First-principles data

| crystal | system | functional | remark | distance between Sn and its nearest neighbor Si in the +3 charge state [angstrom] | Sn displacement from the ideal lattice site, charge state +3 [angstrom] | distance between Sn and its nearest neighbor Si in the +2 charge state [angstrom] | Sn displacement from the ideal lattice site, charge state +2 [angstrom] |
|---|---|---|---|---|---|---|---|
| 3C-SiC | Sn at the C position (SnC) | r2SCAN | this charge state isn't settled | 2.37 | 0.01 | 2.32 | 0.03 |